Calculated properties

We ran PET-OMat-S (machine-learned potential) on Zr4Al2CN [P312] and found that its Hill-averaged shear modulus GH is 84.61 GPa, its aggregate Young's modulus Y (VRH) is 206.8 GPa, its maximum zone-centre vibrational frequency of the computational cell is 581.1 cm⁻¹ and its energy difference ΔE with respect to the P-3m1 ordered configuration is -17.45 meV atom⁻¹. When platinum copper oxide (PtCu2O4) [I41/a] is calculated with PET-MAD-S 1.6 (machine-learned potential), the mean atomic volume is 10.7 Å³/atom. When titanium niobium oxide (TiNbO4) [Cmmm] is calculated with PBEsol+U, the electronic density of states near the Fermi level (within about 0.2 eV) is 0.515 states/eV per atom. We ran HSE06@PBE on AgSbO2 [P4mm] and found that its calculated energy band gap is 1.69 eV. We ran optB88-vdW on GeC3O8 [C2] (+4.5% (001) biaxial strain, out-of-plane dimension fixed) and found that its hole effective mass mh* harmonically averaged over directions is 2.136 mₑ. We ran DFT (LDA) on Ru2Ga intermetallic [P63/mmc] and found that its net spin moment is 0.28 μB/atom. We ran DFT-PBEsol on SnGe [Pm] (+3.38% shear strain between [010] and [001]) and found that its electronic density of states near the Fermi level (within about 0.4 eV) is 0.090 states/eV per atom, its ΔE vs. the undeformed cell is 2.860 meV atom⁻¹ and its τ is 0.944 GPa. When β-manganese(IV) oxide (-1.5% (001) biaxial strain, out-of-plane dimension fixed) is calculated with LDA+U, the net spin moment is 0.00 μB/atom. We ran DFT-PBE on lithium nickel hafnium sulfide (Li2NiHfS4) [P2/m] and found that its mean atomic volume is 17.2 Å³/atom. We ran SevenNet-0 (machine-learned potential) on manganese gallium aluminum phosphide (Mn4GaAlP4) [C2/m] (remark: doubtful: it relaxed to a cell whose proportions differ from the given one's by over 8%) and found that its mean atomic volume is 12.6 Å³/atom. We ran DFT-PBEsol on GeSc2Te4 [I-4m2] and found that its Hill-averaged shear modulus GH is 33.09 GPa, its aggregate Young's modulus Y (VRH) is 82.09 GPa, its c11 is 135.2 GPa, its c12 is 14.58 GPa, its c13 is 13.32 GPa and its c33 is 121.7 GPa. When Sn2TeS [P4/mmm] (on the lattice of Pb2TeS) is calculated with DFT-PBEsol (remark: without LO-TO splitting), the top zone-centre optical mode is 85 cm⁻¹. We ran rSCAN on calcium lead sulfide (Ca3PbS) [Pm-3m] (at 1 GPa) (remark: doubtful: differences from other cells or methods may come from unequal k-meshes, smearings or other settings) and found that its longitudinal wave velocity of the polycrystalline aggregate is 4.623 km/s, its polycrystalline shear wave velocity is 2.808 km/s and its elastic Debye temperature θD is 298.8 K. We ran DFT-PBEsol on a freestanding sheet of antimonyl bromide and found that its calculated Eg^dir is 2.786 eV. When ZrZn3 [Fm-3m] is calculated with PET-MAD-S 1.6 (machine-learned potential), the B0 is 90 GPa. When zirconium tin sulfide (ZrSnS4) [P-4m2] (with the lattice vectors of ZrSnSe4) is calculated with AM05, the calculated energy band gap is 0.00 eV. When zirconium titanium tungsten carbide (ZrTiWC) [P-6m2] is calculated with DFT-PBE (remark: doubtful: it includes the strain energy of another functional's geometry), the formation energy is -0.21 eV per atom. We ran DFT-r2SCAN on Cu3Co [P4/mmm] (remark: doubtful: it includes the strain energy of another functional's geometry) and found that its formation energy is 0.16 eV per atom. We ran SevenNet-0 (machine-learned potential) on indium gallium aluminum nitride (InGaAlN3) [I4mm] and found that its c44 is 81.04 GPa, its polycrystalline Poisson's ratio ν (Hill average) is 0.311, its longitudinal wave velocity of the polycrystalline aggregate is 6.477 km/s, its polycrystalline shear wave velocity is 3.395 km/s and its elastic Debye temperature θD is 504.0 K. When RhCu intermetallic [P-6m2] is calculated with PET-OMat-S (machine-learned potential), the formation energy is 0.09 eV per atom. We ran DFT-PBE on Ir3Ni5Ge2Si6 [Pm] ((001) in-plane biaxial strain of -1%) and found that its electronic density of states near the Fermi level (within about 0.4 eV) is 0.302 states/eV per atom, its ΔE vs. the undeformed cell is 2.314 meV atom⁻¹ and its average in-plane stress (tensile positive) is -2.755 GPa. We ran PET-OMat-S (machine-learned potential) on PbTaCSn [P3m1] and found that its mean atomic volume is 21.6 Å³/atom. We ran HSE06@PBE on Cd2Ta2O7 [Fd-3m] (+2.25% shear strain between [001] and [110]) and found that its calculated Eg^dir is 4.093 eV. We ran PBE+U on strontium manganese fluoride (SrMn2F8) [I422] and found that its unit-cell parameter a is 5.485 angstrom and its unit-cell parameter c is 11.46 angstrom. When RhCo4 intermetallic [I4/mmm] is calculated with DFT-PBE, the net spin moment is 1.43 μB/atom. When Ge3Si5 [Cm] ([100] axis strained uniaxially by +1%) is calculated with GFN1-xTB (tight binding) (remark: doubtful: the gap is so narrow that the bands may be inverted), the average electron effective mass is 0.26 mₑ. We ran DFT-r2SCAN on NiMn [P4/mmm] (+1.5% uniaxial strain along [001], other dimensions held) and found that its maximum local spin moment is 3.342 Bohr magnetons. We ran DFT-r2SCAN on Ti3Fe6Sn2C [P-3m1] (remark: doubtful: it includes the strain energy of another functional's geometry) and found that its formation energy is 0.26 eV per atom. We ran DFT-PBEsol on InB2N3 [Cmc21] (+1.5% biaxial strain in the (100) plane, other dimensions held) and found that its ΔE vs. the undeformed cell is 8.433 meV atom⁻¹ and its average in-plane stress (tensile positive) is 10.53 GPa. We ran DFT-r2SCAN on scandium indium nitride (ScInN2) [R-3m] and found that its energy difference ΔE with respect to the P-3m1 ordered configuration is 16.82 meV atom⁻¹. We ran DFT-r2SCAN on calcium rhodium oxide (Ca2RhO4) [Cmce] and found that its formation energy is -2.28 eV per atom. We ran MACE-MPA-0 (machine-learned potential) on GeSiO4 [F-43m] (at 1.5 GPa) and found that its mean atomic volume is 19.0 Å³/atom.